First-principles data

SiO2 on the polar faces of 4H-SiC, Si atom (bonded to 3 O at 1.60 to 1.65 Å and 1 Cl at 2.01 Å; bonded to the added Cl; 4.6 Å into the amorphous SiO2 from the interface at the Si face (0001) of 4H-SiC) at a Si dangling bond (backed by three O) with added Cl (charge 0; 5.0 Å into the amorphous SiO2 from the interface at the Si face (0001) of 4H-SiC) in a stack; PBEsol ΔSCF on HSE06 geometries (remark: atoms' shifts narrowly missed their lab check; one small model of the interface; the frozen core made Si's shifts 12% too large in test molecules; includes this model's interface dipole); core-level Si 2p binding-energy shift (relative to the mean line inside the 4H-SiC without the defect): 2.34 eV; initial-state part of the Si 2p shift (relative to the mean line inside the 4H-SiC without the defect): 0.97 eV; final-state (screening) part of the Si 2p shift (relative to the mean line inside the 4H-SiC without the defect): 1.37 eV
SiO2 on Si(110), Si atom (bonded to 3 O at 1.58 to 1.62 Å and 1 Cl at 2.01 Å; bonded to the added Cl; 4.2 Å into the amorphous SiO2 from the interface) at a Si dangling bond (backed by three O) with added Cl (charge 0; 4.6 Å into the amorphous SiO2 from the interface) in a stack; r2SCAN ΔSCF on HSE06 geometries (remark: atoms' shifts narrowly missed their lab check; one small model of the interface; the frozen core made Si's shifts 12% too large in test molecules); core-level Si 2p binding-energy shift (relative to the same atom without the defect): 0.55 eV